scalar-relativistic CCSD(T) predicts that an isolated neutral H–Pb atom pair (ΔE = E_pair − ΣE_atom, lowest electronic state identified) (remark: not checked against measurements; lacks spin-orbit coupling, which matters here) has an interaction energy at a separation of 1 Å of 11.02 eV, an interaction energy at a separation of 1.1 Å of 6.014 eV, an interaction energy at a separation of 1.2 Å of 2.730 eV, an interaction energy at a separation of 1.3 Å of 0.586 eV, an interaction energy at a separation of 1.4 Å of -0.791 eV and an interaction energy at a separation of 1.5 Å of -1.649 eV.

scalar-relativistic Hartree-Fock predicts that an isolated neutral Ge–I atom pair (ΔE = E_pair − ΣE_atom, lowest electronic state identified) (remark: not checked against measurements) has an interaction energy at a separation of 0.3 Å of 10102.0 eV, an interaction energy at a separation of 0.35 Å of 6839.1 eV, an interaction energy at a separation of 0.4 Å of 4821.7 eV, an interaction energy at a separation of 0.45 Å of 3390.3 eV, an interaction energy at a separation of 0.5 Å of 2444.9 eV and an interaction energy at a separation of 0.6 Å of 1378.1 eV.

scalar-relativistic ωB97M-V gives an isolated system of two neutral neon atoms (ΔE = E_pair − ΣE_atom, lowest electronic state identified) (remark: the same calculation in r2SCAN missed its lab check on noble gases' repulsion below 80 eV) an interaction energy at a separation of 1.4 Å of 6.004 eV, an interaction energy at a separation of 1.5 Å of 3.778 eV, an interaction energy at a separation of 1.6 Å of 2.372 eV, an interaction energy at a separation of 1.8 Å of 0.926 eV, an interaction energy at a separation of 2 Å of 0.352 eV and an interaction energy at a separation of 2.2 Å of 0.128 eV.

scalar-relativistic CCSD(T) predicts that an isolated neutral Na–Sr atom pair (ΔE = E_pair − ΣE_atom, lowest electronic state identified) (remark: not checked against measurements) has an interaction energy at a separation of 2.2 Å of 2.773 eV, an interaction energy at a separation of 2.4 Å of 1.827 eV, an interaction energy at a separation of 2.6 Å of 1.148 eV, an interaction energy at a separation of 2.8 Å of 0.649 eV, an interaction energy at a separation of 3 Å of 0.275 eV and an interaction energy at a separation of 3.25 Å of 0.024 eV.

scalar-relativistic ωB97M-V gives an isolated neutral Cu–Hf atom pair (ΔE = E_pair − ΣE_atom, lowest electronic state identified) (remark: not checked against measurements; lacks spin-orbit coupling, which matters here) an interaction energy at a separation of 1.6 Å of 7.846 eV, an interaction energy at a separation of 1.8 Å of 2.613 eV, an interaction energy at a separation of 2 Å of 0.176 eV and an interaction energy at a separation of 2.2 Å of -0.980 eV.

scalar-relativistic LDA gives an isolated neutral Na–Ge atom pair (ΔE = E_pair − ΣE_atom, lowest electronic state identified) (remark: not checked against measurements) an interaction energy at a separation of 1.6 Å of 5.007 eV, an interaction energy at a separation of 1.8 Å of 1.786 eV, an interaction energy at a separation of 2 Å of -0.003 eV, an interaction energy at a separation of 2.2 Å of -0.944 eV and an interaction energy at a separation of 2.4 Å of -1.384 eV.

scalar-relativistic ωB97M-V predicts that an isolated neutral K–Re atom pair (ΔE = E_pair − ΣE_atom, lowest electronic state identified) (remark: not checked against measurements; lacks spin-orbit coupling, which matters here) has an interaction energy at a separation of 1.6 Å of 12.30 eV, an interaction energy at a separation of 1.8 Å of 5.859 eV, an interaction energy at a separation of 2 Å of 3.316 eV, an interaction energy at a separation of 2.2 Å of 1.770 eV, an interaction energy at a separation of 2.4 Å of 0.877 eV and an interaction energy at a separation of 2.6 Å of 0.359 eV.

scalar-relativistic LDA predicts that an isolated neutral Mg–K atom pair (ΔE = E_pair − ΣE_atom, lowest electronic state identified) (remark: not checked against measurements) has an interaction energy at a separation of 0.9 Å of 98.96 eV, an interaction energy at a separation of 1 Å of 70.92 eV, an interaction energy at a separation of 1.1 Å of 50.01 eV, an interaction energy at a separation of 1.2 Å of 34.81 eV, an interaction energy at a separation of 1.3 Å of 24.26 eV and an interaction energy at a separation of 1.4 Å of 17.12 eV.

scalar-relativistic LDA predicts that an isolated neutral Cr–Ba atom pair (ΔE = E_pair − ΣE_atom, lowest electronic state identified) (remark: not checked against measurements) has an interaction energy at a separation of 0.7 Å of 636.0 eV, an interaction energy at a separation of 0.8 Å of 396.1 eV, an interaction energy at a separation of 0.9 Å of 247.4 eV, an interaction energy at a separation of 1 Å of 153.5 eV, an interaction energy at a separation of 1.1 Å of 98.01 eV and an interaction energy at a separation of 1.2 Å of 64.18 eV.

scalar-relativistic LDA gives an isolated pair of neutral Br and Pb atoms (lowest electronic state found, relative to the separate atoms) (remark: not checked against measurements) an interaction energy at a separation of 0.35 Å of 9797.6 eV, an interaction energy at a separation of 0.4 Å of 6770.1 eV, an interaction energy at a separation of 0.45 Å of 4772.1 eV, an interaction energy at a separation of 0.5 Å of 3399.4 eV, an interaction energy at a separation of 0.6 Å of 1834.7 eV and an interaction energy at a separation of 0.7 Å of 1070.6 eV.

scalar-relativistic LDA gives an isolated neutral Zn–Zr atom pair (ΔE = E_pair − ΣE_atom, lowest electronic state identified) (remark: not checked against measurements) an interaction energy at a separation of 0.7 Å of 567.5 eV, an interaction energy at a separation of 0.8 Å of 328.2 eV, an interaction energy at a separation of 0.9 Å of 200.2 eV, an interaction energy at a separation of 1 Å of 126.4 eV, an interaction energy at a separation of 1.1 Å of 81.26 eV and an interaction energy at a separation of 1.2 Å of 52.71 eV.

scalar-relativistic r²SCAN gives an isolated neutral Mn–Co atom pair (ΔE = E_pair − ΣE_atom, lowest electronic state identified) (remark: not checked against measurements) an interaction energy at a separation of 0.25 Å of 7364.0 eV, an interaction energy at a separation of 0.3 Å of 4734.6 eV, an interaction energy at a separation of 0.35 Å of 3214.8 eV, an interaction energy at a separation of 0.4 Å of 2281.0 eV, an interaction energy at a separation of 0.45 Å of 1598.6 eV and an interaction energy at a separation of 0.5 Å of 1111.2 eV.

scalar-relativistic ωB97M-V gives an isolated neutral K–Ca atom pair (ΔE = E_pair − ΣE_atom, lowest electronic state identified) (remark: not checked against measurements) an interaction energy at a separation of 0.5 Å of 865.6 eV, an interaction energy at a separation of 0.6 Å of 529.1 eV, an interaction energy at a separation of 0.7 Å of 340.3 eV, an interaction energy at a separation of 0.8 Å of 215.5 eV, an interaction energy at a separation of 0.9 Å of 138.7 eV and an interaction energy at a separation of 1 Å of 94.90 eV.

scalar-relativistic ωB97M-V predicts that an isolated neutral Mn–Fe atom pair (ΔE = E_pair − ΣE_atom, lowest electronic state identified) (remark: not checked against measurements) has an interaction energy at a separation of 0.5 Å of 1090.1 eV, an interaction energy at a separation of 0.6 Å of 549.5 eV, an interaction energy at a separation of 0.7 Å of 295.4 eV, an interaction energy at a separation of 0.8 Å of 167.8 eV, an interaction energy at a separation of 0.9 Å of 97.23 eV and an interaction energy at a separation of 1 Å of 56.22 eV.

scalar-relativistic PBE0 gives an isolated neutral Ge–Rb atom pair (ΔE = E_pair − ΣE_atom, lowest electronic state identified) (remark: not checked against measurements) an interaction energy at a separation of 2.2 Å of 1.503 eV, an interaction energy at a separation of 2.4 Å of 0.020 eV and an interaction energy at a separation of 2.6 Å of -0.844 eV.

scalar-relativistic CCSD(T) gives an isolated pair of neutral Zn and Re atoms (lowest electronic state found, relative to the separate atoms) (remark: not checked against measurements; lacks spin-orbit coupling, which matters here; less sure, as one determinant describes the pair poorly) an interaction energy at a separation of 1.4 Å of 29.37 eV and an interaction energy at a separation of 1.5 Å of 19.67 eV.

scalar-relativistic CCSD(T) predicts that an isolated neutral Rb–Xe atom pair (ΔE = E_pair − ΣE_atom, lowest electronic state identified) (remark: not checked against measurements) has an interaction energy at a separation of 1.5 Å of 53.00 eV, an interaction energy at a separation of 1.6 Å of 39.58 eV, an interaction energy at a separation of 1.8 Å of 22.29 eV, an interaction energy at a separation of 2 Å of 12.51 eV, an interaction energy at a separation of 2.2 Å of 6.961 eV and an interaction energy at a separation of 2.4 Å of 3.824 eV.

scalar-relativistic LDA predicts that an isolated neutral Li–Cl atom pair (ΔE = E_pair − ΣE_atom, lowest electronic state identified) (remark: not checked against measurements) has an interaction energy at a separation of 0.25 Å of 853.0 eV, an interaction energy at a separation of 0.3 Å of 594.5 eV, an interaction energy at a separation of 0.35 Å of 422.3 eV, an interaction energy at a separation of 0.4 Å of 304.1 eV, an interaction energy at a separation of 0.45 Å of 222.1 eV and an interaction energy at a separation of 0.5 Å of 164.7 eV.

scalar-relativistic MP2 predicts that an isolated pair of neutral Ag and Ta atoms (lowest electronic state found, relative to the separate atoms) (remark: not checked against measurements; lacks spin-orbit coupling, which matters here) has an interaction energy at a separation of 1.8 Å of 5.369 eV, an interaction energy at a separation of 2 Å of 1.268 eV, an interaction energy at a separation of 2.2 Å of -0.578 eV and an interaction energy at a separation of 2.4 Å of -1.338 eV.

scalar-relativistic ωB97M-V predicts that an isolated neutral V–Pd atom pair (ΔE = E_pair − ΣE_atom, lowest electronic state identified) (remark: not checked against measurements) has an interaction energy at a separation of 1.2 Å of 42.52 eV, an interaction energy at a separation of 1.3 Å of 25.40 eV, an interaction energy at a separation of 1.4 Å of 14.90 eV, an interaction energy at a separation of 1.5 Å of 8.554 eV, an interaction energy at a separation of 1.6 Å of 4.745 eV and an interaction energy at a separation of 1.8 Å of 0.617 eV.

scalar-relativistic r²SCAN gives an isolated neutral He–Ta atom pair (ΔE = E_pair − ΣE_atom, lowest electronic state identified) (remark: not checked against measurements; lacks spin-orbit coupling, which matters here) an interaction energy at a separation of 0.6 Å of 140.2 eV, an interaction energy at a separation of 0.7 Å of 83.69 eV, an interaction energy at a separation of 0.8 Å of 52.03 eV, an interaction energy at a separation of 0.9 Å of 33.01 eV, an interaction energy at a separation of 1 Å of 21.02 eV and an interaction energy at a separation of 1.1 Å of 13.30 eV.

scalar-relativistic r²SCAN gives an isolated neutral Al–Ge atom pair (ΔE = E_pair − ΣE_atom, lowest electronic state identified) (remark: not checked against measurements) an interaction energy at a separation of 1.1 Å of 43.48 eV, an interaction energy at a separation of 1.2 Å of 29.49 eV, an interaction energy at a separation of 1.3 Å of 19.85 eV, an interaction energy at a separation of 1.4 Å of 13.09 eV, an interaction energy at a separation of 1.5 Å of 8.257 eV and an interaction energy at a separation of 1.6 Å of 4.818 eV.

scalar-relativistic ωB97M-V gives an isolated neutral Ge–Pb atom pair (ΔE = E_pair − ΣE_atom, lowest electronic state identified) (remark: not checked against measurements; lacks spin-orbit coupling, which matters here) an interaction energy at a separation of 1.8 Å of 4.602 eV, an interaction energy at a separation of 2 Å of 0.674 eV, an interaction energy at a separation of 2.2 Å of -1.257 eV and an interaction energy at a separation of 2.4 Å of -1.972 eV.

scalar-relativistic PBE0 predicts that an isolated neutral Mn–Br atom pair (ΔE = E_pair − ΣE_atom, lowest electronic state identified) (remark: not checked against measurements) has an interaction energy at a separation of 0.25 Å of 9140.7 eV, an interaction energy at a separation of 0.3 Å of 5994.8 eV, an interaction energy at a separation of 0.35 Å of 4095.8 eV, an interaction energy at a separation of 0.4 Å of 2778.8 eV, an interaction energy at a separation of 0.45 Å of 1949.5 eV and an interaction energy at a separation of 0.5 Å of 1415.9 eV.